{"formula": "HfTiNbCu", "sg": "P4mm", "case": "on the lattice of HfTiNbAu", "xc": "PBEsol", "average nearest-neighbor distance [Å]": 2.814, "average Cu-site bond length (14 nearest neighbors) [Å]": 3.032}
{"formula": "TaWV2Ge2", "sg": "P4mm", "xc": "r2SCAN", "lowest zone-center optical phonon frequency (negative if imaginary) [cm-1]": 73.41}